SrSiP2 [C2/c]
functional: DFT-r2SCAN
formation energy per atom: -0.8 eV atom⁻¹

In8Cu4La [I4/mmm]
functional: DFT-r2SCAN
CIE 1976 lightness: 88
redness (a*): 1
yellowness (b*): 0.00
chroma C*: 1

GaMg5Sc6 [Cmmm]
functional: DFT-r2SCAN
number of electrons in occupied 3d states per Sc atom: 2.0
occupied Sc 3d band centre relative to EF: -1.04 eV
number of electrons in occupied 4s states per Ga atom: 1.4
occupied Ga 4s band centre relative to EF: -6.35 eV
number of electrons in occupied 4p states per Ga atom: 3.1
occupied Ga 4p band centre relative to EF: -2.07 eV

PaInNa2Te4 [P2/m]
functional: r²SCAN+rVV10
atomic volume: 32 Å3/atom